{"formula": "unterminated 4H-SiC(11-20) surface", "case": "surface C atom (bonded to 3 Si, and to Si of the adsorbate; level with the adsorbate-free surface's top heavy atom) beside reacted SiH2Cl2 (split into ClH2Si (on C and Si) and Cl (on Si)), surface coverage 0.93 nm⁻²", "xc": "r²SCAN+rVV10", "remark": "other products may be lower", "shortest C–Si bond length [angstrom]": 1.85, "longest C-Si bond distance [angstrom]": 1.95, "C–Si(ads) bond length [angstrom]": 1.83}